Simulation summary

| Compound | Space group | Method | Volume [Å³ per atom] |
|---|---|---|---|
| InZnAu4Sc2 | R-3m, no. 166 | r2SCAN meta-GGA | 18.3 |